At the RPBE level, a single Al adatom at a B step (with a triangular microfacet) of Pt(111) (remark: the same calculation in r2SCAN+rVV10 missed its lab check on metal adatoms; the program warned about an electronic state) shows an adsorption energy at the step's foot, from the free atom (negative if bound) of -5.083 eV.
At the RPBE level, a single Ti adatom at a B step (with a triangular microfacet) of Al(111) (remark: the same calculation in r2SCAN+rVV10 missed its lab check on metal adatoms; the adatom is metastable, as it's lower once it enters or rearranges the surface; functionals disagree on its spin) shows an adsorption energy at the step's foot, from the free atom (negative if bound) of -3.942 eV.